Computed values

ordered Ga0.5Al0.5As (space group Cm, #8), Cm ordered phase; GFN1-xTB (tight binding); energy difference ΔE with respect to the P1 ordered configuration: 6.844 meV atom⁻¹
ScInSiGeO7 (space group C2), C2 order with 0% unlike pairs; DFT (r2SCAN); energy difference ΔE with respect to the P1 ordered configuration: 0.177 meV atom⁻¹